First-principles data

PBEsol run on orthorhombic Pt₂CuZn (space group Pmm2, #25) (remark: without LO-TO splitting) finished: highest zone-center phonon = 218 cm-1
PBEsol run on tetragonal Ta₄AlW₅ (space group P4/mmm, #123), biaxially strained by +0.5% in the (001) plane (remark: without LO-TO splitting) finished: highest zone-center phonon = 344 cm-1
PBEsol run on CsGaCdBr6 (space group P312) (remark: without LO-TO splitting) finished: highest zone-center phonon = 201 cm-1
r2SCAN run on rhombohedral BaGa₂PbO₆ (space group R3̄, #148) (remark: without LO-TO splitting) finished: highest zone-center phonon = 562 cm-1
r2SCAN run on rhombohedral molybdenum(III) bromide (space group R3̄c, #167) (remark: not the ground state; without LO-TO splitting) finished: highest zone-center phonon = 215 cm-1
PBEsol run on monoclinic RbGeH₂ (space group C2, #5) (remark: without LO-TO splitting) finished: highest zone-center phonon = 1729 cm-1
PBEsol run on tetragonal Ba₂HfS₄ (space group I4/mmm, #139), biaxially strained by -0.75% in the (001) plane (remark: without LO-TO splitting) finished: highest zone-center phonon = 389 cm-1
PBEsol run on tetragonal CuIn₂SbSe₂ (space group I4̄m2, #119), with the lattice vectors of CuIn₂AsSe₂ (remark: without LO-TO splitting) finished: highest zone-center phonon = 220 cm-1